First-principles data

formula, symmetry, theory, result
FrP2IO8, C2/m, r2SCAN, distance between the nearest phosphorus and oxygen atoms 1.48 Å; distance between the nearest iodine and oxygen atoms 2.06 Å; distance between the nearest francium and oxygen atoms 3.22 Å
Rb3Mg2H7, I4/mmm, r2SCAN, distance between the nearest magnesium and hydrogen atoms 1.98 Å; distance between the nearest rubidium and hydrogen atoms 2.90 Å
Cr2Ti3Sn(PO4)6, P1, r2SCAN+U, distance between the nearest phosphorus and oxygen atoms 1.50 Å; distance between the nearest titanium and oxygen atoms 1.89 Å; distance between the nearest tin and oxygen atoms 1.98 Å; distance between the nearest chromium and oxygen atoms 2.08 Å
Ba2PdCuBi2, P-6m2, r2SCAN+rVV10, distance between the nearest copper and bismuth atoms 2.70 Å; distance between the nearest palladium and bismuth atoms 2.70 Å; distance between the nearest barium and palladium atoms 3.61 Å
Nb14WPt, Cmmm, r2SCAN, distance between the nearest niobium and tungsten atoms 2.77 Å; minimum Nb–Nb interatomic distance 2.79 Å; distance between the nearest niobium and platinum atoms 2.81 Å
Sr2Pd5As3, Ibam, r2SCAN, distance between the nearest palladium and arsenic atoms 2.46 Å; distance between the nearest strontium and palladium atoms 3.25 Å
CaSnF4, P4/mmm, r2SCAN, distance between the nearest calcium and fluorine atoms 2.39 Å; distance between the nearest tin and fluorine atoms 2.49 Å
Sr2InN, P21/m, r2SCAN+rVV10, distance between the nearest strontium and nitrogen atoms 2.54 Å; minimum In–In interatomic distance 3.05 Å